DFT results

When Tl₂ZnFeC₆N₆ in Fm3̄m is calculated with r²SCAN+rVV10, the formation energy is 0.12 eV per atom.